| Crystal | Symmetry | Method | Result |
|---|---|---|---|
| monoclinic ordered In<sub>3.5</sub>Ga<sub>1.5</sub>Sn | P2/m | r2SCAN | unscreened plasma energy of free electrons 5.42 eV; least unscreened plasma energy over polarisations 4.66 eV; lowest plasmon 11.87 eV; plasmonic quality −ε1/ε2 at 633 nm 1.0; sunlight absorbed by an opaque piece 19 %; daylight through a 10 nm film 13 % |
| orthorhombic Ga<sub>3</sub>Cu<sub>2</sub>Sr | Cmcm | r2SCAN | unscreened plasma energy of free electrons 3.20 eV; least unscreened plasma energy over polarisations 1.90 eV; lowest plasmon 13.38 eV; sunlight absorbed by an opaque piece 41 %; daylight through a 10 nm film 16 %; width of hyperbolic range 0.15 eV |
| orthorhombic Zn<sub>2</sub>AuLaGe | Imm2 | r2SCAN | unscreened plasma energy of free electrons 4.90 eV; least unscreened plasma energy over polarisations 4.69 eV; lowest plasmon 13.08 eV; sunlight absorbed by an opaque piece 44 %; daylight through a 10 nm film 24 %; width of hyperbolic range 0.00 eV |
| cubic ordered Zr<sub>0.5</sub>Ti<sub>0.5</sub>Ta<sub>0.5</sub>Nb<sub>0.5</sub> | F-43m | r2SCAN | unscreened plasma energy of free electrons 5.81 eV; lowest plasmon 9.87 eV; plasmonic quality −ε1/ε2 at 633 nm 0.28; sunlight absorbed by an opaque piece 37 %; daylight through a 10 nm film 34 %; mean interband ε2 from 800 to 2500 nm 36 |
| CaIn4 | Imma | r2SCAN | unscreened plasma energy of free electrons 5.91 eV; least unscreened plasma energy over polarisations 5.55 eV; lowest plasmon 11.30 eV; plasmonic quality −ε1/ε2 at 633 nm 1.6; sunlight absorbed by an opaque piece 18 %; daylight through a 10 nm film 20 % |
| tetragonal Pb<sub>4</sub>AuCa<sub>5</sub> | P4/mmm | r2SCAN | unscreened plasma energy of free electrons 5.83 eV; least unscreened plasma energy over polarisations 2.17 eV; lowest plasmon 11.03 eV; plasmonic quality −ε1/ε2 at 633 nm 1.1; sunlight absorbed by an opaque piece 30 %; daylight through a 10 nm film 49 % |
| LuPtGe | Pnma | r2SCAN | unscreened plasma energy of free electrons 4.27 eV; least unscreened plasma energy over polarisations 3.74 eV; lowest plasmon 16.51 eV; sunlight absorbed by an opaque piece 49 %; daylight through a 10 nm film 33 %; width of hyperbolic range 0.00 eV |
| tetragonal Ba<sub>2</sub>Mg<sub>4</sub>Ge<sub>3</sub>Bi | P-4m2 | r2SCAN | unscreened plasma energy of free electrons 4.31 eV; least unscreened plasma energy over polarisations 0.30 eV; lowest plasmon 11.47 eV; sunlight absorbed by an opaque piece 50 %; daylight through a 10 nm film 24 %; width of hyperbolic range 0.91 eV |
| Hf2NiC | Cmcm | r2SCAN | unscreened plasma energy of free electrons 4.20 eV; least unscreened plasma energy over polarisations 2.09 eV; lowest plasmon 17.23 eV; sunlight absorbed by an opaque piece 48 %; daylight through a 10 nm film 25 %; width of hyperbolic range 0.00 eV |
| hexagonal ZnPdTm | P-62m | r2SCAN | unscreened plasma energy of free electrons 3.99 eV; least unscreened plasma energy over polarisations 3.42 eV; lowest plasmon 13.02 eV; plasmonic quality −ε1/ε2 at 633 nm 0.71; sunlight absorbed by an opaque piece 34 %; daylight through a 10 nm film 39 % |
| TiIrGe | P-62c | r2SCAN | unscreened plasma energy of free electrons 1.57 eV; least unscreened plasma energy over polarisations 1.26 eV; lowest plasmon 19.57 eV; sunlight absorbed by an opaque piece 46 %; daylight through a 10 nm film 17 %; width of hyperbolic range 0.00 eV |
| monoclinic Ga<sub>3</sub>AgCa<sub>2</sub> | Cm | r2SCAN | unscreened plasma energy of free electrons 4.03 eV; least unscreened plasma energy over polarisations 3.28 eV; lowest plasmon 12.61 eV; plasmonic quality −ε1/ε2 at 633 nm 0.02; sunlight absorbed by an opaque piece 42 %; daylight through a 10 nm film 20 % |